InMnNi2 (No. 139) / r2SCAN / absorption cross section per particle volume (C_abs/V) for a small sphere immersed in water, 400 to 700 nm: 21 μm²/μm³ / absorption cross section per particle volume (C_abs/V) for a small sphere immersed in water, 700 to 1350 nm: 7.8 μm²/μm³
BaMgS3Sr (No. 62) / r2SCAN+rVV10 shifted to the HSE06 gap / long-wavelength index of refraction: 2.12 / clamped-ion dielectric permittivity ε(∞): 4.49 / real part of the complex refractive index at 589 nm: 2.20 / long-wavelength Δn: 0.015 / 589 nm birefringence: 0.018 / Vd: 20
Au2Cu6Zn (No. 12) / r2SCAN / Cu 3d partial density of states at the Fermi level per eV per Cu atom: 0.088 / Au 5d partial density of states at the Fermi level per eV per Au atom: 0.075 / Zn 3d partial density of states at the Fermi level per eV per Zn atom: 0.005
Al2Au3Pd3 (No. 189) / r2SCAN / mean net atomic charge of Pd from Bader analysis: -0.78 e / mean net atomic charge of Au from Bader analysis: -0.45 e / mean net atomic charge of Al from Bader analysis: 1.85 e